{"formula": "HfNbSn4", "sg": "I4/mcm", "xc": "DFT-r2SCAN", "Im ε_inter at ħω = 0.5 eV": 39, "Im ε_inter at ħω = 0.75 eV": 32, "Im ε_inter at ħω = 1 eV": 36, "Im ε_inter at ħω = 1.25 eV": 34, "Im ε_inter at ħω = 1.5 eV": 29, "Im ε_inter at ħω = 2 eV": 23}
{"formula": "Heusler LaAu₂In", "sg": "Fm3̄m, #225", "xc": "DFT-r2SCAN", "remark": "metallic, and in good metals electrons carry most of the heat", "B/G ratio": 7.57, "longitudinal elastic wave velocity (v_l) [km/s]": 2.92, "transverse acoustic velocity [km/s]": 0.98, "average sound velocity [km/s]": 1.11, "Debye temperature θ_D [K]": 116, "minimum lattice contribution to the thermal conductivity [W/mK]": 0.33}
{"formula": "SrYGa₄", "sg": "I4̄m2, #119", "xc": "DFT-r2SCAN", "average interband ε₂ between 800 and 2500 nm": 16}
{"formula": "Ti4Cr2Ga3C3", "sg": "C2/c", "xc": "DFT-r2SCAN", "density of states at the Fermi level [per eV per atom]": 0.36}
{"formula": "SrSbAs", "sg": "Cmm2, #35", "xc": "r2SCAN+rVV10", "optical reflectivity R at 450 nm [%]": 41, "optical reflectivity R at 550 nm [%]": 53, "optical reflectivity R at 633 nm [%]": 55, "optical reflectivity R at 650 nm [%]": 55}
{"formula": "BaNi₁₂B₆", "sg": "R3̄m, #166", "xc": "DFT-r2SCAN", "optical reflectivity R at 450 nm [%]": 48, "optical reflectivity R at 550 nm [%]": 53, "optical reflectivity R at 633 nm [%]": 57, "optical reflectivity R at 650 nm [%]": 59}
{"formula": "lutetium sesquioxide", "sg": "Ia3̄, #206", "xc": "GW (G0W0@r2SCAN)", "calculated band gap E_g [eV]": 5.90, "experiment": "band gap 5.8 eV (cubic)"}
{"formula": "LaTeCl", "sg": "P4/nmm, #129", "xc": "r2SCAN+rVV10", "average net Bader charge per La atom [e]": 1.88, "average net Bader charge per Te atom [e]": -1.11, "average net Bader charge per Cl atom [e]": -0.76}
{"formula": "V₂RuIr", "sg": "Amm2, #38", "xc": "DFT-r2SCAN", "Drude plasma frequency [eV]": 2.91, "rms Fermi velocity ⟨v_F²⟩^(1/2) [×10⁵ m/s]": 2.79, "product of resistivity and mean free path [×10⁻¹⁶ Ω m²]": 17.5, "smallest intraband plasma frequency [eV]": 2.40, "ω_p,max [eV]": 3.39, "ρλ product along the best axis [×10⁻¹⁶ Ω m²]": 13.9}
{"formula": "CoMn₂TiO₆", "sg": "R3, #146", "xc": "DFT-HSE06", "calculated minimum vertical gap between the valence and conduction bands [eV]": 1.84}
{"formula": "Zn₂InGa₉", "sg": "I4₁/amd, #141", "xc": "DFT-r2SCAN", "average net Bader charge per Zn atom [e]": -0.03, "average net Bader charge per In atom [e]": 0.35, "average net Bader charge per Ga atom [e]": -0.03}
{"formula": "LaPt₂Sb₂", "sg": "P4/nmm, #129", "xc": "DFT-r2SCAN", "Im ε_inter at ħω = 0.5 eV": 57, "Im ε_inter at ħω = 0.75 eV": 47, "Im ε_inter at ħω = 1 eV": 27, "Im ε_inter at ħω = 1.25 eV": 18, "Im ε_inter at ħω = 1.5 eV": 17, "Im ε_inter at ħω = 2 eV": 18}
{"formula": "KCe₂Br₈", "sg": "P1̄, #2", "xc": "r2SCAN+U", "magnetic moment on the cerium atom [μB]": 0.70}
{"formula": "TlPu₂O₆", "sg": "P3̄1m, #162", "xc": "DFT-r2SCAN", "average volume per atom [Å3/atom]": 14.7}
{"formula": "Pt₃GeBi₂", "sg": "Cmcm, #63", "xc": "DFT-r2SCAN", "absorption cross section per unit volume of a small sphere in water from 400 to 700 nm [μm²/μm³]": 17, "absorption cross section per unit volume of a small sphere in water from 700 to 1350 nm [μm²/μm³]": 3.1}
{"formula": "MgMn₄O₈", "sg": "R3̄m, #166", "xc": "r2SCAN+U", "magnetic moment per atom [μB per atom]": 0.31}